Mo3AlC2 MAX phase (under biaxial strain of -2.4% in the (0001) plane) was studied in r²SCAN+rVV10, where its N(E) within ~0.4 eV of EF equals 0.747 states/eV per atom.
Within PBE, Cu4In7Sb (R3m) is found to have a N(E) within ~0.4 eV of EF of 0.355 states/eV per atom.
Within PBE+SOC, Zr2Si4C3Ge3 (P3m1, no. 156) is found to have a N(E) within ~0.4 eV of EF of 0.135 states/eV per atom.
Ta6MnCoC8 (C2/m, no. 12) (under biaxial strain of -1% in the (100) plane) was studied in PBEsol, where its N(E) within ~0.4 eV of EF equals 0.480 states/eV per atom, its strain energy equals 3.630 meV/atom and its mean biaxial stress (tension positive) equals -5.714 GPa.
Hf5WCN5 (P3m1, no. 156) (under 8 GPa pressure) was studied in PBEsol, where its N(E) within ~0.4 eV of EF equals 0.333 states/eV per atom.
Within LDA, FePt2Ni9 (P4/mmm, no. 123) (uniaxial strain ∥ [001]: +2%, transverse dimensions constant) is found to have a N(E) within ~0.4 eV of EF of 1.417 states/eV per atom, a spin polarization ratio near the Fermi energy of -47.69 % and a maximum atom-resolved spin moment of 2.831 Bohr magnetons.
Ti8CN3 (C222, no. 21) (under biaxial strain of +3% in the (001) plane) was studied in PW91, where its N(E) within ~0.4 eV of EF equals 0.528 states/eV per atom.
PdTe (palladium monotelluride) (P4_2/m, no. 84) was studied in PBEsol, where its N(E) within ~0.4 eV of EF equals 0.306 states/eV per atom.